Calculated properties

DFT-r2SCAN gives neutral He_i in rhombohedral potassium copper phosphide (K3Cu3P2) (space group R-3m) (32-atom supercell, elemental reference states) a formation energy of 0.74 eV.